CaZrC4 (P-1)
functional: PET-OMat-S (machine-learned potential)
volume per atom: 13 Å3/atom